| Formula | Symmetry | Case | Theory | Result |
|---|---|---|---|---|
| Sr2CuZnO4 | P4/mmm, #123 | +1% biaxial strain in the (001) plane | DFT-PBEsol | lowest optical phonon at the zone centre (negative if imaginary) 42.63 cm⁻¹ |
| Ba2O5I | C2 | - | DFT-PBEsol | lowest optical phonon at the zone centre (negative if imaginary) 80.66 cm⁻¹ |
| SrCuGa2Sn | Imm2, #44 | - | SevenNet-l3i5 (machine-learned potential) | lowest optical phonon at the zone centre (negative if imaginary) 48.89 cm⁻¹ |
| β-MoGe2 | I4/mmm | -3.6% uniaxial strain along [100] | DFT-r2SCAN | lowest optical phonon at the zone centre (negative if imaginary) 192.8 cm⁻¹ |
| LaHf2NbO8 | I-4, #82 | - | DFT-PBEsol | lowest optical phonon at the zone centre (negative if imaginary) 67.19 cm⁻¹; mean electronic relative permittivity 5.215; long-wavelength refractive index (mean over directions) 2.284; birefringence (extraordinary less ordinary index) -0.041 |
| Cs2Pb2I2Cl3Br | Amm2, #38 | +5.4% shear strain between [100] and [001] | DFT-r2SCAN | lowest optical phonon at the zone centre (negative if imaginary) 13.60 cm⁻¹ |
| HfZrTiS6 | Cm | -2.4% uniaxial strain along [010] | r²SCAN+D3(BJ) | lowest optical phonon at the zone centre (negative if imaginary) 32.27 cm⁻¹ |
| Sn2Mo2SSe7 | P3m1 | on the lattice of Ti2Mo2SSe7 | r²SCAN+rVV10 | lowest optical phonon at the zone centre (negative if imaginary) 15.68 cm⁻¹ |
| Sr2La2O2Te3 | C2/m, #12 | - | SevenNet-l3i5 (machine-learned potential) | lowest optical phonon at the zone centre (negative if imaginary) 50.20 cm⁻¹ |
| CuScS2 | I-42d, #122 | +2.25% shear strain between [001] and [110] | DFT-r2SCAN | lowest optical phonon at the zone centre (negative if imaginary) 65.56 cm⁻¹; mean electronic relative permittivity 7.558; long-wavelength refractive index (mean over directions) 2.749 |
| La4Pd3O8 | I4/mmm, #139 | +0.8% biaxial strain in the (001) plane | MACE-MPA-0 (machine-learned potential) | lowest optical phonon at the zone centre (negative if imaginary) -26.83 cm⁻¹ |
| antiperovskite Ca3SnO | Pm-3m, #221 | +0.75% biaxial strain in the (111) plane | DFT-r2SCAN | lowest optical phonon at the zone centre (negative if imaginary) 98.90 cm⁻¹ |